formula; case; theory; remark; result
SnCl4 on the Si(100)-(2×1):H surface, one H on every dimer atom; coverage 0.85 per nm², reacted: split into SnCl3 (on Si) and Cl (on Si), 1 Sn-Cl bond opened; rev-vdW-DF2//r²SCAN+rVV10; "not checked against measurements; other products may be lower"; reactive adsorption energy from the gas (negative if exothermic) -1.15 eV
5-layer stack of WS2 in AbA CaC AbA BaB AbA stacking; stacking order: bottom → top, anions: uppercase; r²SCAN+rVV10; not checked against measurements; "mean electrostatic potential at layer 5's atoms minus layer 4's (from the bottom) -6.9 mV; electron transfer upward from layer 4 to layer 5 0.07 ×10¹² cm⁻²"